Formula, Method, Remark, "Adsorption energy at the step's foot, from the free atom (negative if bound) [eV]"
single Zr atom adsorbed at the B step edge (triangular microfacet) of Pt(111), RPBE, "the same calculation in r2SCAN+rVV10 missed its lab check on metal adatoms; the adatom is metastable, as it's lower once it enters or rearranges the surface; the program warned about an electronic state", -8.276
single Ir atom adsorbed at the B step edge (triangular microfacet) of Al(111), r2SCAN+rVV10, "this method missed its lab check on metal adatoms; the adatom is metastable, as it's lower once it enters or rearranges the surface", -8.312
single Ta atom adsorbed at the B step edge (triangular microfacet) of Rh(111), RPBE, "the same calculation in r2SCAN+rVV10 missed its lab check on metal adatoms; the adatom is metastable, as it's lower once it enters or rearranges the surface", -8.078
single Nb atom adsorbed at the B step edge (triangular microfacet) of Pd(111), r2SCAN+rVV10, "this method missed its lab check on metal adatoms; the adatom is metastable, as it's lower once it enters or rearranges the surface; the slab's magnetism may be an artefact", -7.393
single Bi atom adsorbed at the B step edge (triangular microfacet) of Hf(0001), RPBE, the same calculation in r2SCAN+rVV10 missed its lab check on metal adatoms; the program warned about an electronic state, -4.003
a single Ni adatom at a B step (with a triangular microfacet) of Zn(0001), RPBE, "the same calculation in r2SCAN+rVV10 missed its lab check on metal adatoms; the adatom is metastable, as it's lower once it enters or rearranges the surface", -3.669